Computed values

## α-In2Se3-type monolayer of Al2Se3 at the transition state of uniform reversal with its dipole opposite to the polar form's, lower metal fourfold and upper metal sixfold coordinated, perpendicular applied field D/ε0, positive when pointing up, clamped-ion
r2SCAN+rVV10 results
remark: not checked against measurements
energy relative to its polar form at -2 V/nm: 171.36 meV per 5-atom cell
energy relative to its polar form at -1 V/nm: 158.09 meV per 5-atom cell
energy relative to its polar form at -0.4 V/nm: 150.18 meV per 5-atom cell
energy relative to its polar form at 0 V/nm: 144.93 meV per 5-atom cell
energy relative to its polar form at 0.4 V/nm: 139.70 meV per 5-atom cell
energy relative to its polar form at 1 V/nm: 131.88 meV per 5-atom cell